First-principles data

Calculations on the reaction Mo(PhEt)2* → Mo(PhEt)* + PhEt* on Mo(110) precovered with 9.1 CO per nm² (1.75 nm² cell, PhEt: ethylbenzene) with harmonic transition-state theory on rev-vdW-DF2 (remark: this method missed its lab check on clean surfaces' barriers; includes a transfer of charge that depends on the cell, and is probably overstated; the path may rise further; only an estimate, as no saddle converged; may be too fast, as any rise to the separated fragments isn't counted) yield a lg(k_fwd/s⁻¹) at 200 °C of 2.2, a lg(k_fwd/s⁻¹) at 300 °C of 3.7 and a lg(k_fwd/s⁻¹) at 400 °C of 4.8. With harmonic transition-state theory on r²SCAN+rVV10//rev-vdW-DF2, we obtain for dissociation of surface-bound cyclo[CH2CH2CH2CH2CH2] into cyclo[CH2CH2CH2CH2CH]* and H* on Ni2Al3(10-11) terminated by Al (remark: the same calculation in rev-vdW-DF2 missed its lab check on barriers) a lg(k_fwd/s⁻¹) at 200 °C of 2.5, a lg(k_fwd/s⁻¹) at 300 °C of 4.1, a lg(k_fwd/s⁻¹) at 400 °C of 5.2, a log10 of the reverse rate constant in s⁻¹ at 300 °C, per site at unit coverages of -0.7 and a log10 of the probability of reaction per surface impingement from the gas at 300 °C of -8.0. Calculations on the reaction RuCl2(CO)3* → RuCl(CO)3* + Cl* on Ru/Si-terminated CsCl-type RuSi(110) with 3.1 N(CH3)2 per nm² preadsorbed (lateral cell area: 0.97 nm²) with harmonic transition-state theory on r²SCAN+rVV10//rev-vdW-DF2 (remark: the same calculation in rev-vdW-DF2 missed its lab check on clean surfaces' barriers; the surface itself rearranges; the barrier may be too high, as the path starts above the reactants' lowest state; may be too fast, as any rise to the separated fragments isn't counted) yield a lg(k_fwd/s⁻¹) at 200 °C of -1.5, a lg(k_fwd/s⁻¹) at 300 °C of 0.9 and a lg(k_fwd/s⁻¹) at 400 °C of 2.6. With harmonic transition-state theory on r²SCAN+rVV10//rev-vdW-DF2, we obtain for dissociation of adsorbed Ru(cyclo[C(CH2CH3)CCHCHCH]) into Ru* and cyclo[C(CH2CH3)CCHCHCH]* on Ru(10-15) (remark: the same calculation in rev-vdW-DF2 missed its lab check on barriers; an adsorbate's ring lies on the surface, and has nearly left its metal; no saddle, and the path may rise further) a lg(k_fwd/s⁻¹) at 200 °C of 3.9, a lg(k_fwd/s⁻¹) at 300 °C of 5.5 and a lg(k_fwd/s⁻¹) at 400 °C of 6.6. With harmonic transition-state theory on rev-vdW-DF2, we obtain for the reaction NiCl* → Ni* + Cl* on Si-terminated NiSi2(111) precovered with 15.6 Ni per nm² (lateral cell area: 1.15 nm²) (remark: this method missed its lab check on clean surfaces' barriers; the saddle has no imaginary mode on a rigid slab) a lg(k_fwd/s⁻¹) at 200 °C of 4.7, a lg(k_fwd/s⁻¹) at 300 °C of 6.1, a lg(k_fwd/s⁻¹) at 400 °C of 7.1 and a log10 of the reverse rate constant in s⁻¹ at 300 °C, per site at unit coverages of 11.6. With harmonic transition-state theory on r²SCAN+rVV10//rev-vdW-DF2, we obtain for the elementary step RuCl2(CO)3(ads) + H(ads) → RuCl(CO)3(ads) + HCl(ads) on Al-terminated RuAl(100) at a precoverage of 13.0 H nm⁻² (lateral cell area: 1.07 nm²) (remark: the same calculation in rev-vdW-DF2 missed its lab check on clean surfaces' barriers; the layer rearranges into a higher form than its reference, and a lower one may exist; it may split as it lands; only an estimate, as no saddle converged; may be too fast, as any rise to the separated fragments isn't counted) a lg(k_f/s⁻¹) at 200 °C, site-normalised, unit coverages of -13.7, a lg(k_f/s⁻¹) at 300 °C, site-normalised, unit coverages of -8.9 and a lg(k_f/s⁻¹) at 400 °C, site-normalised, unit coverages of -5.6. With harmonic transition-state theory on RPBE//rev-vdW-DF2, we obtain for the reaction CNH* → CN* + H* on Pt(111) a lg(k_fwd/s⁻¹) at 200 °C of -0.4, a lg(k_fwd/s⁻¹) at 300 °C of 1.8, a lg(k_fwd/s⁻¹) at 400 °C of 3.4 and a log10 of the reverse rate constant in s⁻¹ at 300 °C, per site at unit coverages of 7.5. Calculations on the reaction Rh(cyclo[C(CH2)CHCHCHCH])* → Rh* + cyclo[C(CH2)CHCHCHCH]* on Rh(100) with harmonic transition-state theory on r²SCAN+rVV10//rev-vdW-DF2 (remark: the same calculation in rev-vdW-DF2 missed its lab check on barriers; an adsorbate's ring lies on the surface, and has nearly left its metal) yield a lg(k_fwd/s⁻¹) at 200 °C of 5.6, a lg(k_fwd/s⁻¹) at 300 °C of 6.8 and a lg(k_fwd/s⁻¹) at 400 °C of 7.6. With harmonic transition-state theory on optB88-vdW//rev-vdW-DF2, we obtain for the reaction Ni(iPr-amd)2* → Ni(iPr-amd)* + iPr-amd* on Al/Ni-terminated NiAl(110) precovered with 0.6 iPr-amd per nm² (1.64 nm² cell, iPr-amd: N,N'-diisopropylacetamidinate) (remark: the same calculation in rev-vdW-DF2 missed its lab check on clean surfaces' barriers; the layer rearranges into a higher form than its reference, and a lower one may exist; the barrier may be far too high, as the path may not begin at the reactant's lowest pose; the barrier may be far too high, as the top wasn't joined to the reactant; no saddle, as the path falls straight to the products; may be too fast, as any rise to the separated fragments isn't counted) a lg(k_fwd/s⁻¹) at 200 °C of 2.1, a lg(k_fwd/s⁻¹) at 300 °C of 3.8 and a lg(k_fwd/s⁻¹) at 400 °C of 5.0. Calculations on the reaction (Cp)* → cyclo[CCHCHCHCH]* + H* on Si-terminated PtSi(011) (axes b < a < c) precovered with 15.8 Si per nm² (lateral cell area: 1.58 nm²) with harmonic transition-state theory on RPBE//rev-vdW-DF2 (remark: the surface itself rearranges; the layer rearranges into a higher form than its reference, and a lower one may exist; an adsorbed state may be short-lived; the search may have missed a lower arrangement of the layer) yield a lg(k_fwd/s⁻¹) at 200 °C of 2.5, a lg(k_fwd/s⁻¹) at 300 °C of 4.7 and a lg(k_fwd/s⁻¹) at 400 °C of 6.3. Calculations on the reaction Ni(PF3)* → Ni* + PF3* on Ni/Si-terminated NiSi(010) (axes b < a < c) with harmonic transition-state theory on RPBE//rev-vdW-DF2 (remark: the surface itself rearranges; no saddle, as the path falls straight to the products) yield a lg(k_fwd/s⁻¹) at 200 °C of 7.7, a lg(k_fwd/s⁻¹) at 300 °C of 8.7, a lg(k_fwd/s⁻¹) at 400 °C of 9.4 and a log10 of the reverse rate constant in s⁻¹ at 300 °C, per site at unit coverages of 13.1. Calculations on the surface reaction MoOBr(ads) → MoBr(ads) + O(ads) on the Mo/N-terminated (001) plane of β-Mo2N with harmonic transition-state theory on rev-vdW-DF2 (remark: this method missed its lab check on barriers) yield a lg(k_fwd/s⁻¹) at 200 °C of -5.9, a lg(k_fwd/s⁻¹) at 300 °C of -2.6, a lg(k_fwd/s⁻¹) at 400 °C of -0.2 and a log10 of the reverse rate constant in s⁻¹ at 300 °C, per site at unit coverages of 7.9. With harmonic transition-state theory on optB88-vdW//rev-vdW-DF2, we obtain for CH2CCH* dissociating to CH2C* + CH* on Mo/Si-terminated tetragonal MoSi2 (110) (remark: the same calculation in rev-vdW-DF2 missed its lab check on barriers) a lg(k_fwd/s⁻¹) at 200 °C of 0.5, a lg(k_fwd/s⁻¹) at 300 °C of 3.0, a lg(k_fwd/s⁻¹) at 400 °C of 4.7 and a log10 of the reverse rate constant in s⁻¹ at 300 °C, per site at unit coverages of -5.3. With harmonic transition-state theory on rev-vdW-DF2, we obtain for the decomposition of SiH4* to SiH3* + H* over Co/Si-terminated CoSi(100) in the presence of coadsorbed CH2CHCH2 (3.4 nm⁻²) (lateral cell area: 1.17 nm²) (remark: this method missed its lab check on clean surfaces' barriers; the layer rearranges into a higher form than its reference, and a lower one may exist; it may split as it lands) a lg(k_fwd/s⁻¹) at 200 °C of 12.0, a lg(k_fwd/s⁻¹) at 300 °C of 12.2 and a lg(k_fwd/s⁻¹) at 400 °C of 12.4. Calculations on the reaction SiH3SiH2* → SiH3* + SiH2* on Si-terminated Mo3Si(110) precovered with 4.4 Cl per nm² (1.35 nm² cell) with harmonic transition-state theory on r²SCAN+rVV10//rev-vdW-DF2 (remark: the same calculation in rev-vdW-DF2 missed its lab check on clean surfaces' barriers; the layer rearranges into a higher form than its reference, and a lower one may exist; an adsorbate has partly split; an adsorbed state may be short-lived) yield a lg(k_fwd/s⁻¹) at 200 °C of 9.4, a lg(k_fwd/s⁻¹) at 300 °C of 10.0 and a lg(k_fwd/s⁻¹) at 400 °C of 10.5. With harmonic transition-state theory on optB88-vdW//rev-vdW-DF2, we obtain for Cl abstraction by adsorbed Al(N(CH3)2)3 from CuCl* on Al/Cu-terminated η2-CuAl(001) (lattice axes ordered b < c < a), forming Al(N(CH3)2)3Cl* and Cu* (remark: the same calculation in rev-vdW-DF2 missed its lab check on barriers) a lg(k_f/s⁻¹) at 200 °C, site-normalised, unit coverages of 1.3, a lg(k_f/s⁻¹) at 300 °C, site-normalised, unit coverages of 3.2, a lg(k_f/s⁻¹) at 400 °C, site-normalised, unit coverages of 4.5 and a log10 of the reverse rate constant in s⁻¹ at 300 °C, per site at unit coverages of 5.1.